Simulation summary

When barium at the cesium position (BaCs) in CsCaHF$_{2}$ (P4/mmm) (substituted fraction x = 1/8) is calculated with AM05 (remark: doubtful: it includes the strain energy of another functional's geometry), the ΔE$_{sub}$ is 1.20 eV.

We ran SCAN on Na substituting for Ca in Ca2TeF2 (I4/mmm) (1 in 10) (remark: doubtful: it includes the strain energy of another functional's geometry) and found that its ΔE$_{sub}$ is 2.24 eV.

When silver at the calcium position (AgCa) in calcium thiosilicate (Ca$_{2}$SiS$_{4}$) (Fddd) (substituted fraction x = 1/8) is calculated with r2SCAN meta-GGA, the ΔE$_{sub}$ is 5.44 eV.

We ran SevenNet-l3i5+D3(BJ) (machine-learned potential) on sulfur at the nitrogen position (SN) (next to 2 Ge) in Y$_{2}$ZnGeN$_{4}$ (Pm) (substituted fraction x = 1/16) and found that its ΔE$_{sub}$ is -2.35 eV.

We ran r²SCAN+rVV10 on manganese at the platinum position (MnPt) in HfPtSi (Pnma) (substituted fraction x = 1/8) (remark: doubtful: it includes the strain energy of another functional's geometry) and found that its ΔE$_{sub}$ is 1.26 eV.

When tellurium at the bromine position (TeBr) in zinc-blende lithium bromide (substituted fraction x = 1/27) is calculated with r2SCAN meta-GGA (remark: doubtful: the run may have ended in a false, metastable or unconverged electronic or spin state), the ΔE$_{sub}$ is 3.60 eV.

When In substituting for Zn in FeIr2Zn (P4/mmm) (1 in 8) is calculated with MS-B86bl (remark: doubtful: it includes the strain energy of another functional's geometry), the ΔE$_{sub}$ is 0.42 eV.

When Au substituting for Ti in TiS2 (I41/amd) (1 in 8) is calculated with vdW-DF2, the ΔE$_{sub}$ is 5.35 eV.

When Sc substituting for Y (15-fold site) in Y2Co12P7 (P-6) (1 in 4) is calculated with r2SCAN meta-GGA, the ΔE$_{sub}$ is -0.08 eV.

We ran HSE06 hybrid DFT on arsenic at the tellurium position (AsTe) (site 7 of 8) in ordered Cd$_{0.375}$Zn$_{0.625}$Te (P1) (substituted fraction x = 1/16) (remark: doubtful: it includes the strain energy of another functional's geometry) and found that its ΔE$_{sub}$ is 1.71 eV.

When gallium at the silicon position (GaSi) (next to 1 Si, 5 Ti and 3 Zr) in Zr$_{2}$Ti$_{3}$Si$_{4}$ (P2$_{1}$/c) (substituted fraction x = 1/16) is calculated with r²SCAN+SOC (remark: doubtful: it includes the strain energy of another functional's geometry), the ΔE$_{sub}$ is 0.88 eV.

When iron at the zinc position (FeZn) (site 2 of 2) in HZn$_{2}$BO$_{4}$ (P2$_{1}$) (substituted fraction x = 1/8) is calculated with r2SCAN meta-GGA, the ΔE$_{sub}$ is 1.02 eV.

We ran PBEsol+D3 on iodine at the bromine position (IBr) in vacancy-ordered double perovskite cesium hexabromotellurate(IV) (Fm$\bar{3}$m) (substituted fraction x = 1/24) and found that its ΔE$_{sub}$ is 0.37 eV.

We ran DFT (PBEsol) on chlorine at the sulfur position (ClS) in Cd$_{3}$STe$_{2}$ (Imm2) (substituted fraction x = 1/5) and found that its ΔE$_{sub}$ is 0.58 eV.

When Fe substituting for Ir (next to 7 Ir and 5 Ti) in TiIr2 (C2/m) (1 in 24) is calculated with r2SCAN meta-GGA, the ΔE$_{sub}$ is 1.06 eV.

When boron at the tellurium position (BTe) (site 2 of 2) in mitrofanovite Pt$_{3}$Te$_{4}$ (substituted fraction x = 1/16) is calculated with r²SCAN+D3(BJ), the ΔE$_{sub}$ is 2.07 eV.

When gallium at the silicon position (GaSi) in NaAlSi (P4/nmm) (substituted fraction x = 1/8) is calculated with DFT (PBEsol) (remark: doubtful), the ΔE$_{sub}$ is 0.12 eV.

We ran DFT (PBEsol) on cadmium at the titanium position (CdTi) in Ti$_{2}$Pd$_{3}$ (C2/m) (substituted fraction x = 1/12) and found that its ΔE$_{sub}$ is 0.56 eV.

We ran r²SCAN+D3(BJ) on cadmium at the zinc position (CdZn) in Pt$_{5}$PdZn$_{2}$ (Pbam) (substituted fraction x = 1/8) (remark: doubtful: it includes the strain energy of another functional's geometry) and found that its ΔE$_{sub}$ is 0.52 eV.

We ran vdW-DF2 on lead at the magnesium position (PbMg) in MgRh$_{2}$Pt (P4/mmm) (substituted fraction x = 1/8) (remark: doubtful: it includes the strain energy of another functional's geometry) and found that its ΔE$_{sub}$ is 2.90 eV.

We ran DFT (PBEsol) on tin at the antimony position (SnSb) (next to 2 Nb and 8 Ti) in Ti$_{8}$Nb$_{2}$CrSb$_{5}$ (C2) (substituted fraction x = 1/10) and found that its ΔE$_{sub}$ is 0.48 eV.

We ran rVV10 on Sn substituting for Ge (site 2 of 3) in Ge3Sb2SeTe5 (P1) (1 in 9) and found that its ΔE$_{sub}$ is -0.33 eV.

We ran r2SCAN meta-GGA on lead at the indium position (PbIn) (site 4 of 4) in In$_{7}$As$_{5}$Sb$_{2}$ (I$\bar{4}$m2) (substituted fraction x = 1/14) and found that its ΔE$_{sub}$ is 1.24 eV.

When aluminum at the tin position (AlSn) (6-fold site) in Sn$_{4}$SbP$_{2}$ (R$\bar{3}$m) (substituted fraction x = 1/16) is calculated with rev-vdW-DF2 (remark: doubtful: it includes the strain energy of another functional's geometry), the ΔE$_{sub}$ is -0.11 eV.

When bismuth at the tellurium position (BiTe) in WMoSe$_{3}$Te (P$\bar{3}$m1) (substituted fraction x = 1/8) is calculated with vdW-DF-cx (remark: doubtful: it includes the strain energy of another functional's geometry), the ΔE$_{sub}$ is 1.45 eV.

When tin at the indium position (SnIn) (site 2 of 2) in Au$_{15}$AgIn$_{4}$ (P4/mmm) (substituted fraction x = 1/8) is calculated with r2SCAN meta-GGA, the ΔE$_{sub}$ is 0.63 eV.

When chromium at the titanium position (CrTi) in Ag$_{2}$CuTiS$_{4}$ (I$\bar{4}$2m) (substituted fraction x = 1/4) is calculated with DFT-LDA (remark: doubtful: it includes the strain energy of another functional's geometry), the ΔE$_{sub}$ is 1.73 eV.

When iridium at the silicon position (IrSi) in gupeiite (triiron silicide) (substituted fraction x = 1/8) is calculated with PET-OMat-S (machine-learned potential), the ΔE$_{sub}$ is 1.65 eV.

We ran r2SCAN meta-GGA on cadmium at the gallium position (CdGa) in Ti$_{4}$GaN$_{2}$ (Cmcm) (substituted fraction x = 1/6) and found that its ΔE$_{sub}$ is 1.81 eV.

When Hg substituting for Al in L12 TiAl3 (Pm-3m) (1 in 24) is calculated with TM (remark: doubtful: it includes the strain energy of another functional's geometry), the ΔE$_{sub}$ is 0.45 eV.

We ran MACE-MPA-0 (machine-learned potential) on oxygen at the boron position (OB) in AlB2-type scandium diboride (P6/mmm) (substituted fraction x = 1/16) and found that its ΔE$_{sub}$ is -0.68 eV.

When zinc at the palladium position (ZnPd) (14-fold site) in Pd$_{5}$AuIn$_{3}$ (P6$_{3}$/mcm) (substituted fraction x = 1/20) is calculated with HSE06 hybrid DFT, the ΔE$_{sub}$ is 0.19 eV.